First-principles data

In-Ga-Zn oxide (amorphous, 1:2:1 metal atomic ratio), Zn atom (bonded to 5 O; to 4 O without the defect; 2.99 Å from the defect) at an O vacancy (charge +2; the missing O was bonded to 2 In and 1 Ga; nearest metals Ga at 2.4 Å, In at 2.4 Å, In at 2.4 Å, Zn at 3.0 Å and In at 3.6 Å)
functional: r²SCAN
remark: not checked against measurements; a learned potential made the glass; without the cell's charged background, about 0.2 eV higher per unit of positive charge; with the core hole its sign may differ
initial-state Zn 1s core-level shift (CLS) from the mean Zn binding energy in the defect-free film: 0.02 eV
Zn 1s BE shift (initial state only, same atom, defective minus pristine): 0.09 eV

non-crystalline Ga-Zn oxide of metal composition Ga:Zn = 1:1, Zn atom (bonded to 4 O; to 5 O without the defect; 2.70 Å from the defect) at an O vacancy (charge +2; the missing O was bonded to 1 Ga and 3 Zn; nearest metals Ga at 2.2 Å, Zn at 2.7 Å, Zn at 2.8 Å, Zn at 2.8 Å and Zn at 3.1 Å)
functional: r²SCAN
remark: not checked against measurements; a learned potential made the glass; includes a lasting rearrangement of the glass; without the cell's charged background, about 0.2 eV higher per unit of positive charge; with the core hole its sign may differ
initial-state Zn 1s core-level shift (CLS) from the mean Zn binding energy in the defect-free film: 0.02 eV
Zn 1s BE shift (initial state only, same atom, defective minus pristine): -0.01 eV

non-crystalline Ga-Zn oxide of metal composition Ga:Zn = 1:5, Zn atom (bonded to 5 O; 3.12 Å from the defect) at an O vacancy (charge 0; the missing O was bonded to 4 Zn; nearest metals Zn at 1.6 Å, Zn at 1.7 Å, Zn at 1.9 Å, Zn at 2.4 Å and Zn at 3.1 Å)
functional: r²SCAN
remark: not checked against measurements; a learned potential made the glass; with the core hole its sign may differ
initial-state Zn 1s core-level shift (CLS) from the mean Zn binding energy in the defect-free film: -0.28 eV
Zn 1s BE shift (initial state only, same atom, defective minus pristine): -0.08 eV